According to r²SCAN, Sr8Mg (I4/mmm) has an average atomic basin volume of strontium from Bader analysis of 47.9 Å3 and an average atomic basin volume of magnesium from Bader analysis of 79.0 Å3.